gas-phase dissociative electron attachment e⁻ + Ti(MeCp)H3 → TiH3 + MeCp⁻ by PBE0-D3(BJ)//ωB97X-D3(BJ) (remark: not checked against measurements) -> E_th (thermochemical, 0 K) 2.31 eV
gas-phase dissociative ionization e⁻ + BMe2(NiPr2) → BMe2⁺ + NiPr2 + 2 e⁻ by PBE0-D3(BJ)//ωB97X-D3(BJ) (remark: not checked against measurements) -> E_th (thermochemical, 0 K) 10.98 eV